With r2SCAN+rVV10//rev-vdW-DF2, we obtain for Rh(hfac)(CO)2 adsorbed on Rh(211) precovered with 5.6 O per nm² (1.78 nm² cell, hfac: hexafluoroacetylacetonate) (remark: the same calculation in rev-vdW-DF2 missed its lab check on clean surfaces; the slab's lower magnetic state isn't used; it binds differently on the clean surface) a ΔΔE_ads vs. clean surface (positive = weaker binding) of 1.92 eV. With transition-state theory with Eckart tunneling on PW6B95-D3(BJ)//ωB97X-D3(BJ), we obtain for the oxidative addition Mo(CH2CHCHCH2)2(g) + NH3(g) → MoH(CH2CHCHCH2)2(NH2)(g) (remark: the same calculation in ωB97M-V missed its lab check on rates; needs a change of spin, so may be far slower; another path, which needs no crossing of spins, may set the rate; may be far slower at low pressure) a log10 of the high-pressure rate constant k∞ (cm³ molecule⁻¹ s⁻¹) on the singlet potential energy surface at T = 100 °C of -16.7, a log10 of the high-pressure rate constant k∞ (cm³ molecule⁻¹ s⁻¹) on the singlet potential energy surface at T = 200 °C of -16.3, a log10 of the high-pressure rate constant k∞ (cm³ molecule⁻¹ s⁻¹) on the singlet potential energy surface at T = 300 °C of -16.1 and a log10 of the high-pressure rate constant k∞ (cm³ molecule⁻¹ s⁻¹) on the singlet potential energy surface at T = 400 °C of -15.9. With RPBE//rev-vdW-DF2, we obtain for SiH3Cl* dissociating to SiH2Cl* + H* on Ni/Si-terminated NiSi(111) at 1.3 iPr-amd/nm² (1.54 nm² cell, iPr-amd: N,N'-diisopropylacetamidinate) (remark: not checked against measurements; an adsorbed state may be short-lived) a reaction energy at infinite separation of the adsorbed species of -0.69 eV. With LDA, we obtain for antipolar o-ZrO2 (Pbca) with 3.12% of cation sites occupied by Sr and 3.12% by Mo (stress-free, one quasi-random Zr30SrMoO64 cell) (remark: not checked against measurements) a short lattice constant of the pseudocubic cell of 4.997 angstrom, a bpc (apc ≤ bpc ≤ cpc) of 5.042 angstrom and a largest pseudocubic lattice parameter of 5.216 angstrom. Calculations on gaseous Fe(CO)3(NCMe) (name: (acetonitrile)tricarbonyliron) with G0W0@ωB97X-D3(BJ)//ωB97X-D3(BJ) (remark: not checked against measurements) yield a binding energy of occupied level 1 counted down from the HOMO, degenerate levels counted once of 6.6 eV, a binding energy of occupied level 2 counted down from the HOMO, degenerate levels counted once of 6.8 eV, a binding energy of occupied level 3 counted down from the HOMO, degenerate levels counted once of 7.2 eV, a binding energy of occupied level 4 counted down from the HOMO, degenerate levels counted once of 7.7 eV, a binding energy of occupied level 5 counted down from the HOMO, degenerate levels counted once of 8.1 eV and a binding energy of occupied level 6 counted down from the HOMO, degenerate levels counted once of 13.6 eV. Calculations on the reaction Co(CH2CHCH2)(CO)3* → Co(CH2CHCH2)(CO)2* + CO* on Si-terminated CoSi2(111) precovered with 8.1 H per nm² (1.49 nm² cell) with harmonic transition-state theory on r2SCAN+rVV10//rev-vdW-DF2 (remark: the same calculation in rev-vdW-DF2 missed its lab check on clean surfaces' barriers; the layer has a lower arrangement that the search missed; any barrier to entering the layer is left out; may be too fast, as any rise to the separated fragments isn't counted) yield a base-10 logarithm of the reaction probability per incident gas molecule at 300 °C, if not blocked by the layer of 0.0. With RPBE ΔSCF on r2SCAN+rVV10 geometries, we obtain for a surface Al atom (bonded to 8 Al, and to C of the adsorbate; 0.1 Å below the adsorbate-free surface's top heavy atom; one of 3 alike) beside reacted hexafluorobutadiene (split into 2 × F (on Al) and C4F4 (on Al)) on clean Al(111) (coverage 0.91 per nm²) (remark: its lab check passed, but had no case like this; other products may be lower) an Al 2p3/2 binding energy (referenced to the Fermi level, calibrated to one measured line) of 72.62 eV and a ΔBE(Al 2p3/2) vs. the substrate peak of -0.02 eV. With HSE06, we obtain for Sn on Si's site next to interstitial Na in α-quartz SiO2 in P3221 (in its lowest form at each charge) (remark: the supercell may bias an open shell's anisotropy; depends on the cell's size; not checked against measurements) a (+1/0) charge transition level above the VBM at -1.5% hydrostatic volume change of 4.859 eV, a (+1/0) charge transition level above the VBM at +1.5% hydrostatic volume change of 4.751 eV, a Fermi level above EV at which the stable charge state changes between +1 and 0, with -2% biaxial strain in the (001) plane of 4.890 eV, a Fermi level above EV at which the stable charge state changes between +1 and 0, with +2% biaxial strain in the (001) plane of 4.710 eV, a defect level E(+1/0) − Ev in the most stable orientation, uniaxially stressed along [100] to -1% strain of 4.853 eV and a defect level E(+1/0) − Ev in the most stable orientation, uniaxially stressed along [100] to +1% strain of 4.757 eV. With r2SCAN + T-matrix and Boltzmann transport, we obtain for Co on Ga's site in wurtzite GaN in P63mc (charge +2, no free-carrier scattering, 1e20 defects/cm³, averaged over directions) (remark: this method missed its lab check on dopants that give free carriers; the change in the bonds probably reaches beyond the atoms calculated) a κL (300 K, defect mass perturbation only) of 228 W/(m·K). With RPBE, we obtain for F diffusion in bulk Ir (remark: the same calculation in r2SCAN missed its lab check) a Q = E_f + Em (E_f = 0 if no defect must form) of 2.81 eV. With r2SCAN, we obtain for a Ga atom (bonded to 5 O; 3.07 Å from the defect) at an O vacancy (charge 0; the missing O was bonded to 3 Ga; nearest metals Ga at 1.5 Å, Ga at 1.6 Å, Ga at 2.8 Å, Ga at 3.1 Å and Ga at 3.7 Å) in amorphous Ga-Zn oxide (Ga:Zn = 5:1) (remark: not checked against measurements; a learned potential made the glass; with the core hole its sign may differ) an initial-state chemical shift of the Ga 1s binding energy from its mean in the defect-free film of 0.42 eV and an initial-state ΔBE(Ga 1s) vs. the same atom without the defect of 0.20 eV. Calculations on the reaction Cu(hfac)(cod)* → Cu(CF3C(O)CC(CF3)O)(cod)* + H* on Al-terminated θ-CuAl2(001) precovered with 15.9 Al per nm² (1.83 nm² cell, cod: 1,5-cyclooctadiene, hfac: hexafluoroacetylacetonate) with rev-vdW-DF2 (remark: this method missed its lab check on clean surfaces' barriers; the surface itself rearranges) yield a forward activation barrier from the adsorbed reactant of 2.41 eV and a transition-state energy relative to the gas-phase reactant of -0.50 eV. Calculations on gaseous Se(SiMe3)Cl (name: chloro(trimethylsilyl)selenium) with binary-encounter-Bethe (BEB) theory on Hartree-Fock orbitals with an ωB97M-V threshold (remark: this method missed its lab check) yield a maximum total EI cross section of 18.9 Å². Calculations on an O atom (neighbours Zn at 1.89 Å (which has 4 O), Zn at 2.01 Å (4 O), Zn at 2.02 Å (4 O), In at 2.31 Å (5 O); 3.3 Å from the defect) at an O vacancy (charge +2; the missing O was bonded to 2 In and 2 Zn; nearest metals In at 2.1 Å, Zn at 2.4 Å, In at 2.5 Å, Zn at 2.7 Å and Zn at 2.9 Å) in amorphous 5:1:3 indium-gallium-zinc oxide with r2SCAN (remark: not checked against measurements; a learned potential made the glass; includes a lasting rearrangement of the glass; without the cell's charged background, about 0.2 eV higher per unit of positive charge; with the core hole its sign may differ) yield an initial-state chemical shift of the O 1s binding energy from its mean in the defect-free film of -0.19 eV and an initial-state ΔBE(O 1s) vs. the same atom without the defect of 0.37 eV. With rev-vdW-DF2, we obtain for S absorbed interstitially just under the Si-terminated PtSi(011) surface (axes b < a < c, 1.3 S atoms/nm², most stable site up to 2.37 Å deep) (remark: this method missed its lab check on pure metals; a host atom moved far off its site; metastable, as a structure with a displaced host atom lies lower) an absorption energy (S referenced to gas-phase H2S − H2, negative = exothermic) of 2.86 eV and an E − E(S on surface) of 3.84 eV. With LAK on r2SCAN geometries, we obtain for an O atom (bonded to 1 In and 3 Zn at 1.94 to 2.29 Å) in amorphous 1:3:6 indium-gallium-zinc oxide (defect-free, quenched sample 7) (remark: such values missed their lab check; a learned potential made the glass) a ¹⁷O C_Q of 2.79 MHz.